Calculated properties

Q: What does r²SCAN give for AgLiCdO₂ (P3m1) (on the lattice of NaLiCdO2)?
A: The density of states within about 0.2 eV of the Fermi energy is 0.386 states/eV per atom.

Q: What does MS0 give for BaLaPd₂P₂ (P3̄m1)?
A: The density of states within about 0.2 eV of the Fermi energy is 0.244 states/eV per atom.

Q: What does GGA-PBEsol give for Ca4PdZn (P4/mmm)?
A: The density of states within about 0.2 eV of the Fermi energy is 0.711 states/eV per atom, the Voigt–Reuss–Hill shear modulus is 17.85 GPa, the Young's modulus (Voigt–Reuss–Hill average) is 44.71 GPa, the stiffness matrix element C11 is 63.84 GPa, the stiffness matrix element C12 is 15.91 GPa and the stiffness matrix element C13 is 17.72 GPa.

Q: What does GGA-PBEsol give for Sc₂RhAu (P4/mmm)?
A: The density of states within about 0.2 eV of the Fermi energy is 0.713 states/eV per atom, the average Fermi velocity is 4.692 10⁵ m/s, the Voigt–Reuss–Hill shear modulus is 39.55 GPa, the Young's modulus (Voigt–Reuss–Hill average) is 108.0 GPa, the stiffness matrix element C11 is 169.5 GPa and the stiffness matrix element C12 is 113.8 GPa.

Task: estimate the r²SCAN result for ScCu4Cd (F-43m) (+2.4% biaxial strain in the (110) plane).
Answer: density of states within about 0.2 eV of the Fermi energy 0.477 states/eV per atom, strain energy 11.54 meV/atom and average in-plane normal stress (+ tensile, − compressive) 5.129 GPa

Task: estimate the r²SCAN+rVV10 result for Ti₂S (P6₃/mmc).
Answer: density of states within about 0.2 eV of the Fermi energy 0.702 states/eV per atom

Q: What does LAK give for Mg₆CuGa (I4/mmm)?
A: The density of states within about 0.2 eV of the Fermi energy is 0.317 states/eV per atom.

Task: estimate the GGA-PBEsol result for TiWNi₂Zn₂ (P3̄m1).
Answer: density of states within about 0.2 eV of the Fermi energy 0.427 states/eV per atom, Voigt–Reuss–Hill shear modulus 84.69 GPa, Young's modulus (Voigt–Reuss–Hill average) 221.2 GPa, stiffness matrix element C11 342.7 GPa, stiffness matrix element C12 128.1 GPa and stiffness matrix element C13 102.2 GPa